Simulation summary

## NaMgVO4 (space group Cmcm), under uniaxial strain of +2% in the [001] direction, other dimensions fixed
DFT-PBEsol results
calculated Eg: 3.6 eV

## Cs2ZrPCl (space group P-6m2)
PET-OMat-S (machine-learned potential) results
polycrystalline shear modulus in the Voigt-Reuss-Hill approximation: 7.35 GPa
Young's modulus E in the Hill approximation: 19.91 GPa
C11: 40.31 GPa
C12: 30.50 GPa
C13: 5.93 GPa
C33: 43.33 GPa

## WTi3CN3 (space group P3m1), uniaxial strain ∥ [11-20]: +1.5%
GFN1-xTB (tight binding) results
elastic strain energy: 2.954 meV atom⁻¹
σ (uniaxial, tension positive): 5.967 GPa

## PtIr3Si4 (space group P4mm)
DFT-PBE results
volume: 14 Å³ per atom